Simulation summary

formula	space group	method	atomic volume [Å^3/atom]
SrAlGeH	P3m1	r2SCAN meta-GGA	19.4
lutetium trihydride	P-3c1	r2SCAN meta-GGA	8.6
Cu3TaTe3S	R3m	r²SCAN+rVV10	24.4
BaNb4O11	P6322	r2SCAN meta-GGA	13.5